- pristine molybdenum (110) substrate, surface Mo atom (bonded to 10 Mo, and to Cl of the adsorbate; level with the adsorbate-free surface's top heavy atom; one of 7 alike) beside reacted Si2Cl6 (split into 2 × ClSi (on Mo) and 4 × Cl (on Mo)), areal coverage of 0.89 per square nanometer: PBEsol ΔSCF on r2SCAN+rVV10 geometries (remark: its lab check passed, but had no case like this; other products may be lower) Fermi-referenced Mo 3d5/2 XPS binding energy calibrated to a single measured peak 227.73 eV, XPS chemical shift of Mo 3d5/2 from the substrate component -0.17 eV